{"compound": "gas-phase reaction CuCp(OH2) → CuCp + H2O", "method": "r2SCAN-D4//PBE0-D3(BJ)", "remark": "this method missed its lab check", "bond dissociation enthalpy at 298 K [kJ mol⁻¹]": 103.7}
{"compound": "Rh(111) (clean surface)", "system": "surface Rh atom (bonded to 9 Rh, and to O of the adsorbate; 0.1 Å above the adsorbate-free surface's top heavy atom) beside intact adsorbed EtCOOH, adsorption density 1.01 nm⁻²", "method": "r2SCAN ΔSCF on r2SCAN+rVV10 geometries", "remark": "its lab check passed, but had no case like this", "Rh 3d5/2 binding energy (referenced to the Fermi level, calibrated to one measured line) [eV]": 307.11, "Rh 3d5/2 BE shift from the substrate signal [eV]": -0.11, "Rh 3d5/2 initial-state shift vs. the substrate line [eV]": -0.19, "final-state component of the Rh 3d5/2 CLS (referenced to the substrate line) [eV]": 0.08}
{"compound": "CoCp(CO)2 adsorbed on β-Si3N4(0001) with 6.0 OH and 6.0 NH per nm²", "system": "not dissociated, surface concentration 0.67E14 cm-2", "method": "r2SCAN+rVV10", "remark": "not checked against measurements; the surface is metastable, as it has a lower form", "electronic adsorption energy ΔE_ads, exothermic negative [eV]": -0.66}
{"compound": "clean TiN (100) facet", "system": "reaction [C4H7O]* + MoO2Cl2 → Cl* + [C4H7O]MoO2Cl* at a full inhibitor layer of butanal (bound by butanal → C4H7O* + ½ H2; 5.6 per nm²), A = 1.78 nm² per cell", "method": "optB88-vdW//r2SCAN+rVV10", "remark": "not checked against measurements", "adsorbed-product state energy with respect to the isolated reactants [eV]": -1.39}
{"compound": "Ge on N's site in free-standing monolayer h-BN", "method": "rev-vdW-DF2", "remark": "such values missed their lab check", "transition level ε(+/0) measured from the VBM [eV]": 0.21, "defect level ε(+1/0) with respect to the vacuum level [eV]": -5.77, "transition level ε(0/-) measured from the VBM [eV]": 2.48, "defect level ε(0/-1) with respect to the vacuum level [eV]": -3.49}
{"compound": "the aqueous cleavage of the Si-N bond of Si(NH2)2(OH)-NH2 (a cluster model of silicon nitride) by F⁻", "system": "3 further explicit waters, etchant at 1 mol/L, associative path", "method": "ωB97M-V/C-PCM//B3LYP-D4", "remark": "this method missed its lab check; the change with temperature is unreliable; ωB97M-V's Si-N barriers are far below those from measured etch rates", "log10 k (Eyring, per bond, k in s⁻¹, 80 °C, 1 M etchant)": 1.6}
{"compound": "H_i in a-In-Ga-Zn-O (In:Ga:Zn = 1:3:2)", "system": "mean over 3 sites with 2 Ga around the hydroxyl's O, Fermi level at the conduction band minimum, against ½H2", "method": "hybrid DFT (HSE06)", "remark": "a learned potential made the glass; not checked against measurements", "defect formation energy E^f[X^q] for q = +1 [eV]": -0.16}
{"compound": "the aqueous cleavage of the Ge-Sn bond of GeH2(OH)-SnH3 (a cluster model of GeSn) by water", "system": "3 further explicit waters, in pure water, direct path with no adduct", "method": "r2SCAN-D4/SMD//B3LYP-D4", "remark": "this method missed its lab check", "ΔG‡ at 25 °C (maximum rise in G from the reactants or any prior minimum) [kJ mol⁻¹]": 108.8, "log10(k_Eyring/s⁻¹) per bond at 25 °C in pure water": -6.3}
{"compound": "Cu", "space_group": "Fm-3m, No. 225", "system": "W_Cu–Cl_Cu defect pair, 108-site supercell, 3.96 Å apart, on lattice sites 3.57 Å apart, sharing no host neighbours", "method": "RPBE on rescaled r2SCAN geometries", "remark": "the same calculation in r2SCAN missed its lab check on indium's pairs in Cu and Ag", "pair binding energy (positive when binding is favorable) [eV]": -0.073}
{"compound": "WSi2", "space_group": "I4/mmm", "system": "C11b structure, in compression along [100], other stresses relaxed", "method": "DFT (r2SCAN)", "compressive Cauchy stress at a compressive strain of 0.8% [GPa]": 3.41, "compressive Cauchy stress at a compressive strain of 2% [GPa]": 8.63, "compressive Cauchy stress at a compressive strain of 4% [GPa]": 17.7, "compressive Cauchy stress at a compressive strain of 6% [GPa]": 27.1, "compressive Cauchy stress at a compressive strain of 8% [GPa]": 36.3, "compressive Cauchy stress at a compressive strain of 10% [GPa]": 44.8}
{"compound": "TiAl", "space_group": "P4/mmm, No. 123", "system": "P interstitial defect, PH3 and H2 partial pressures of 1 bar each, compound formation neglected", "method": "r2SCAN+rVV10 on rescaled r2SCAN geometries", "remark": "not checked against measurements; run without spin, though r2SCAN would give the crystal moments", "log10 of the phosphorus solubility (atoms per host atom) at 100 °C": -9.8, "log10 of the phosphorus solubility (atoms per host atom) at 400 °C": -5.4, "log10 of the phosphorus solubility (atoms per host atom) at 800 °C": -3.2}
{"compound": "P21/c-phase HfO2 with 6.25% of cation sites Al, 6.25% of cation sites Y and 3.12% of O sites vacant to compensate charge", "system": "zero stress, one Hf28Al2Y2O62 special quasirandom structure (SQS)", "method": "hybrid DFT (HSE06)", "remark": "not checked against measurements", "shortest lattice parameter of the pseudocubic cell [Å]": 5.156, "intermediate pseudo-cubic cell parameter [Å]": 5.161, "pseudocubic long-axis length [Å]": 5.300}
{"compound": "the aqueous cleavage of the Ge-O bond of GeCl3-OGeH3 (a cluster model of GeO2) by H3PO4", "system": "3 further explicit waters, etchant at 1 mol/L, associative path", "method": "LC-ωPBE-D3(BJ)/SMD//B3LYP-D4", "remark": "this method missed its lab check; the change with temperature is unreliable", "log10 k (Eyring, per bond, k in s⁻¹, 80 °C, 1 M etchant)": 2.3, "log10 k (Eyring, per bond, k in s⁻¹, 160 °C, 1 M etchant)": 2.1}
{"compound": "gas-phase ion-pair formation e⁻ + GeMe(CF3) → GeMe⁺ + CF3⁻ + e⁻", "method": "r2SCAN-D4//ωB97X-D3(BJ)", "remark": "not checked against measurements", "Eth (thermochemical, 0 K) [eV]": 8.22}
{"compound": "Cl-covered Si(001)-2×1, with one Ge atom just under the site", "system": "reaction GeH4(g) + Cl* → H* + GeH3Cl(g) (exchange with a surface group; the two bonds swap partners) at a surface Si atom, A = 2.36 nm² per surface cell", "method": "ωB97M-V//r2SCAN+rVV10 with a CCSD(T) cluster correction", "remark": "not checked against measurements", "activation energy with respect to the adsorbed reactant [eV]": 1.79, "ETS − E(separated reactants) [eV]": 1.65, "reverse barrier from the adsorbed products [eV]": 1.54, "Ea,overall incl. desorption (largest energy increase from any state to a later one) [eV]": 1.79}
{"compound": "orthorhombic WP2", "system": "structure optimized with r2SCAN, axes chosen so that b > c > a", "method": "HSE06 + Boltzmann transport with a constant relaxation time", "remark": "the same calculation in r2SCAN missed its lab check on Hall coefficients for a constant mean free path; a component's sign depends on the scattering that is assumed; so anisotropic that a polycrystal's value can lie far from the mean", "295 K ordinary Hall coeff. (low field, B along a, − for electrons, + for holes) [×10⁻¹⁰ m³/C]": -29.8, "ordinary RH at 295 K (H ∥ b, low-field limit, negative if electron-like) [×10⁻¹⁰ m³/C]": -20.4, "initial slope dρ_H/dB of the ordinary Hall resistivity at 295 K for B ∥ c (negative if electron-like) [×10⁻¹⁰ m³/C]": -47.7, "direction-averaged initial slope dρ_H/dB of the ordinary Hall resistivity at 295 K (negative if electron-like) [×10⁻¹⁰ m³/C]": -32.7}